Calculated properties

compound  symmetry  system  functional  remark  result  experiment
ordered Ga2SeTe0.5S1.5  P1  -  PET-OMat-S (machine-learned potential)  -  formation energy per atom -0.5 eV per atom  -
Cd3Se2Te  I-4m2  -  DFT-PBEsol  -  formation energy per atom -0.5 eV per atom  -
CoPt4  I4/m  -  DFT-PBEsol  -  single-crystal elastic constant C13 228.9 GPa; single-crystal elastic constant C33 352.6 GPa; single-crystal elastic constant C44 129.1 GPa; maximum spin magnetic moment on a single atom 1.986 Bohr magnetons; νH 0.340; longitudinal wave speed cL in a polycrystal 4.517 km s⁻¹  -
CuAg3Zn4  P4/mmm  -  HISS+SOC  -  theoretical bandgap energy 0.0 eV  -
ScInO3  Pna2_1  -  MACE-MPA-0+D3(BJ) (machine-learned potential)  -  mean atomic volume 12 Å³/atom  -
Ti3CN2  P-3m1  -  mBEEF  -  N(E) within ~0.2 eV of EF 0.374 states/eV per atom  -
CuGeNO  Pmmn  -  MACE-MPA-0 (machine-learned potential)  doubtful: it relaxed to a cell whose proportions differ from the given one's by over 8%  lowest optical phonon frequency at Γ (imaginary shown as negative) 23.92 cm⁻¹  -
lead titanium oxide  P2_1/m  (100) biaxial strain, ε = -3%  DFT-PBEsol  -  static relative permittivity 23  unstrained PbTiO3 (phase not stated): static permittivity 200 (approximate, ceramic with PbTiO3 main phase)
Fe2InB2  Cmmm  -  DFT-r2SCAN  not the ground state  mass density 7.946 g cm⁻³; average nearest-neighbor distance 2.057 Å; unit-cell parameter a 2.952 Å; length of lattice vector b 12.06 Å; c-axis lattice parameter 2.914 Å; In-site bond length averaged over the 2 nearest neighbours 2.555 Å  -
CaAl3Ge  Cm  lattice parameters set to CaGa3Ge values  vdW-DF-cx  -  N(E) within ~0.2 eV of EF 0.294 states/eV per atom  -
aluminum antimonide  -  -  DFT-r2SCAN  -  max. Γ phonon freq. (computed cell) 342.8 cm⁻¹  -
CaLu2SnO6  R3  -  DFT-PBEsol  without LO-TO splitting  ω_max(Γ) 603 cm⁻¹  -
ordered Cd0.75Zn0.25S  P-43m  -  DFT-r2SCAN  -  static relative permittivity 9  -
ordered In0.25Ga0.75P0.5As0.5  Pm  -  HSE03  -  theoretical minimum direct band gap 0.988 eV  -
Na3AuSe2  R-3c  -  DFT-PBEsol  -  mean atomic volume 26 Å³/atom  -
AgHI2  I4/mcm  -  SevenNet-0 (machine-learned potential)  -  lowest optical phonon frequency at Γ (imaginary shown as negative) -1460 cm⁻¹  -
ordered AlTa0.5Nb0.5Se4  Immm  -  DFT-r2SCAN  -  formation energy per atom -0.8 eV per atom  -
CrTiSi3C5  P3m1  (0001) biaxial strain, ε = -0.5%  DFT-r2SCAN  -  net spin moment 0.2 Bohr magnetons per atom  -
B2 TiCo  -  (110) biaxial strain, ε = +2%  DFT (LDA)  doubtful  mean atomic volume 12 Å³/atom  -
TaMoSe2Te2  P3m1  (0001) biaxial strain, ε = +1.6%  r2SCAN+rVV10  -  theoretical bandgap energy 0.0 eV  -
Hf4PtZn  Cmmm  -  r2SCAN+SOC  -  formation energy per atom -0.5 eV per atom  -
ZrCoZn  Cmcm  uniaxially strained by +1.6% along [001], zero transverse strain  DFT-r2SCAN  -  N(E) within ~0.2 eV of EF 0.549 states/eV per atom; E_strained − E_unstrained 2.751 meV atom⁻¹; uniaxial stress (tension positive) 3.515 GPa  -
chalcopyrite magnesium silicon arsenide  I-42d  shear strain of +1.8% between the [001] and [100] directions  DFT-PBEsol  -  lowest optical phonon frequency at Γ (imaginary shown as negative) 71.30 cm⁻¹  -
ordered AlP0.6As0.2Sb0.2  R3m  -  PET-MAD-S 1.6 (machine-learned potential)  -  mean atomic volume 23 Å³/atom  -
CdZn2Se2Te  P3m1  -  DFT-HSE06  -  mean atomic volume 27 Å³/atom  -
SrCaNI  P-6m2  -  PET-OMat-S (machine-learned potential)  -  lowest optical phonon frequency at Γ (imaginary shown as negative) 44.51 cm⁻¹; average lattice thermal conductivity at 300 K 2.237 W m-1 K-1; basal-plane (⊥ c) lattice thermal conductivity at T = 300 K 2.703 W m-1 K-1; c-axis lattice thermal conductivity at 300 K 1.304 W m-1 K-1; isotopically pure lattice thermal conductivity κ_pure at 300 K, averaged over x, y and z 2.239 W m-1 K-1  -
CaPtPb2O6  Cmmm  -  DFT-HSE06  -  lowest optical phonon frequency at Γ (imaginary shown as negative) 76.58 cm⁻¹  -
RhAlCu4  P4/mmm  -  DFT-r2SCAN  -  ρ × λ parallel to the c axis 12.68 10⁻¹⁶ Ω m²  -
InSeS  P2_1/c  -  r2SCAN+D3(BJ)  -  me* 0.47 m0  -
TiGeS2Se2  C2/m  lattice parameters set to SiGeS2Se2 values  rVV10  -  lowest optical phonon frequency at Γ (imaginary shown as negative) 24.18 cm⁻¹  -
Ba4SbTe2Cl  I4/mmm  -  DFT-PBEsol  -  single-crystal elastic constant C33 60.62 GPa; single-crystal elastic constant C44 10.32 GPa; νH 0.259; longitudinal wave speed cL in a polycrystal 3.213 km s⁻¹; transverse sound velocity vt of the polycrystalline aggregate 1.832 km s⁻¹; Debye temperature (elastic) 176.7 K  -
Fr2RbH3  I4/mmm  -1% biaxial strain in the (100) plane  revTPSS  -  E_strained − E_unstrained 0.524 meV atom⁻¹; mean in-plane stress σ∥ (positive = tensile) -0.227 GPa  -